{"formula": "Ca4CeNp3N8", "sg": "R-3m, rhombohedral", "xc": "DFT-r2SCAN", "m(Ce) [μ_B]": 0.28, "m(Np) [μ_B]": 2.60}